The (100) surface of rock-salt TiN (Fm-3m) was studied in r2SCAN, where its surface energy equals 1.5 J m⁻².
Within r2SCAN, the Fe8Co2Ga(20-1) surface (C2/m) is found to have a surface energy of 2.3 J m⁻².
Within r2SCAN, the (010) surface of BiGaO3 (Pcca) (another cut) (remark: may be polar) is found to have a surface energy of 2.0 J m⁻².
Within r²SCAN+U, the (110) surface of double perovskite Ba2NiMoO6 (Fm-3m) is found to have a surface energy of 1.0 J m⁻².
Within r2SCAN, the La2Ti2SiO9(20-1) surface (C2/m) is found to have a surface energy of 1.2 J m⁻².
The (100) surface of MgZn4Se5 (I-4) was studied in r2SCAN, where its surface energy equals 0.6 J m⁻².
the wurtzite-derived Mg2SbN3(100) surface (Cmc2_1) was studied in r2SCAN, where its surface energy equals 1.4 J m⁻².
the Ca3Hg2(201) surface (P4/mbm) was studied in r2SCAN, where its surface energy equals 0.6 J m⁻².
Within r2SCAN, the TiCuSiAs(111) surface (P4/nmm) is found to have a surface energy of 1.4 J m⁻².
The (100) surface of SiO2 (I-42d) was studied in r2SCAN (remark: may be polar), where its surface energy equals 3.2 J m⁻². In the lab, SiO2 (amorphous) shows a mean surface energy of 0.26 J/m² (296 K, total surface energy (enthalpy), heat of solution).
The (011) surface of ZrFe6Ga6 (Immm) was studied in r2SCAN, where its surface energy equals 1.9 J m⁻².
Within r2SCAN, the (22-1) surface of MgBe2Te3 (Cc) is found to have a surface energy of 0.5 J m⁻².
Within r2SCAN, the quartz-type GaAsO4(10-11) surface is found to have a surface energy of 0.9 J m⁻².
Within r2SCAN, the Hf4GaC2(20-21) surface (P6_3/mmc) is found to have a surface energy of 2.2 J m⁻².
The (10-10) surface of Y5Si3 (P63/mcm) was studied in r2SCAN, where its surface energy equals 1.4 J m⁻².
the B20 RuSi(201) surface was studied in r2SCAN, where its surface energy equals 2.3 J m⁻².
the Y4HfN5(201) surface (C2/m) was studied in r2SCAN, where its surface energy equals 1.6 J m⁻².
the Y2Ni3Si5(130) surface (Ibam) (no spin) was studied in r2SCAN, where its surface energy equals 1.6 J m⁻².
the ordered Mn3Ge0.5Si0.5(11-20) surface (P-6m2) was studied in r2SCAN, where its surface energy equals 1.7 J m⁻².
Within r2SCAN, the Y2Ga7(221) surface (C2/m) is found to have a surface energy of 0.9 J m⁻².
Within r2SCAN, the Ta2NiBe16(11-20) surface (R3m) (no spin) is found to have a surface energy of 2.9 J m⁻².
Within r2SCAN, the Ta3Al2C(110) surface (P4_132) is found to have a surface energy of 2.5 J m⁻².
Within r2SCAN, the (11-20) surface of TiFe6Ge6 (P6/mmm) is found to have a surface energy of 1.6 J m⁻².
Within r2SCAN, the OsSi2(101) surface (Cmce) is found to have a surface energy of 1.7 J m⁻².